CuBa2F6 in Cmce, neutral vacancy on the F sublattice (3-fold site), 36 atoms per supercell by HSE (remark: doubtful) -> calculated largest energy gap near the Fermi level 2.264 eV
cinnabar-type HgSe by evGW0@r²SCAN -> calculated largest energy gap near the Fermi level 1.546 eV, calculated occupied-unoccupied gap 1.546 eV [experiment: HgSe (F-43m): band gap = 0.0 eV (zero-gap material)]
Mn2Co4AlGe in R-3m, Mo substituting for Mn, 1 in 8 by SevenNet-0 (machine-learned potential) -> ΔE_sub 0.70 eV
Ba2O in P4/nmm by r²SCAN -> near-Fermi-level density of states (DOS, window half-width ≈ 0.2 eV) 0.586 states/eV per atom
Ag3CuRbFr3 in Fmmm by PET-MAD-S 1.6 (machine-learned potential) -> maximum phonon frequency at Γ (simulation cell) 69.77 cm⁻¹, mixing energy relative to Fr3RbAg4 and Fr3RbCu4 in the Pmmm structure -0.514 meV per atom
GaIn2Te2Se in C2, S on the Se site, site fraction 1/5 by BEEF-vdW -> ΔE_sub 0.02 eV
MoV2HfO10 in Pmn2_1, Ti on the vanadium site (site 2 of 2), site fraction 1/4 by TASK -> largest local spin magnetic moment μ_spin 0.165 Bohr magnetons
HfSn2S2Se4, neutral Se vacancy (next to 2 Hf and 1 Sn) in a sheet, 27-atom cell by r²SCAN+rVV10 -> calculated largest energy gap near the Fermi level 0.719 eV, calculated occupied-unoccupied gap 0.719 eV
Sn2V(0001) surface in P6_222, 12.1-Å-thick slab by GGA-PBEsol (remark: doubtful) -> near-Fermi-level density of states (DOS, window half-width ≈ 0.2 eV) 0.883 states/eV per atom, spin polarisation in the vicinity of the Fermi level 10.05 %, largest local spin magnetic moment μ_spin 2.245 Bohr magnetons
TaZrHfTe6 in Cm by r²SCAN+D3(BJ) -> Hf–neighbour distance averaged over the 6 closest atoms 2.866 Å, Zr–neighbour distance averaged over the 6 closest atoms 2.890 Å
SnTiScN in P6_3mc by AM05 -> near-Fermi-level density of states (DOS, window half-width ≈ 0.4 eV) 0.517 states/eV per atom
C49 ZrSi2(100) surface, 9.2-Å-thick slab by HSE -> near-Fermi-level density of states (DOS, window half-width ≈ 0.2 eV) 0.432 states/eV per atom
Al7Ni in Fm-3m, neutral vacancy on the Al sublattice (next to 12 Al), 64 atoms per supercell by r²SCAN -> mean radial displacement of the defect's first coordination shell (positive outward) -0.020 Å, greatest distance moved by any host atom 0.057 Å
W3IrO8 in Immm by r²SCAN (remark: doubtful: the cell and its end members may not have kept one structure) -> mixing energy relative to IrO2 and WO2 in the P42/mnm structure 2.336 meV per atom
half-Heusler BiNiSc by GGA-PBEsol -> atomic volume 19.5 Å3/atom
Ga3InCu(010) surface in P2_1/m, 5.8-Å-thick slab by LDA -> near-Fermi-level density of states (DOS, window half-width ≈ 0.2 eV) 0.398 states/eV per atom
ordered PtSe1.6Te0.4 in P-1, S on the Se site (site 1 of 4), site fraction 1/16 by r²SCAN+D3(BJ) -> ΔE_sub -0.07 eV
Cu2TiSb in P4/mmm by HSE -> near-Fermi-level density of states (DOS, window half-width ≈ 0.4 eV) 0.350 states/eV per atom
InPd4Sr in F-43m, neutral Sr on the In site, 24 atoms per supercell by r²SCAN -> near-Fermi-level density of states (DOS, window half-width ≈ 0.4 eV) 0.415 states/eV per atom
ScYO3 in Pnma, Fe on the Sc site, 12.5% Fe doping by PBEsol+DMFT -> max. long-lived d moment (PM state) 4.699 Bohr magnetons, largest instantaneous d-shell magnetic moment 4.728 Bohr magnetons
AlCr4AgS8 in F-43m, neutral vacancy on the Cr sublattice, relative to the pure elements, supercell of 28 atoms by SCAN+rVV10 (remark: not the ground state; doubtful: it includes the strain energy of another functional's geometry) -> defect formation enthalpy ΔHf 4.88 eV
ordered Cd0.5Hg0.5Se0.5Te0.5(110) surface in Pmc2_1, 7.7-Å-thick slab by HSE -> ionization energy 5.78 eV
H4MnPO5F in P-1, neutral vacancy on the O sublattice (site 5 of 5), 24 atoms per supercell by r²SCAN+rVV10 -> mean radial displacement of the defect's first coordination shell (positive outward) -0.221 Å, greatest distance moved by any host atom 0.590 Å
WLiNaO4 in R3 by GGA-PBEsol (remark: doubtful: the cell isn't fully relaxed) -> polycrystalline longitudinal sound velocity 3.349 km/s, transverse acoustic velocity vT in polycrystalline form 1.517 km/s, θD from elastic constants 202.9 K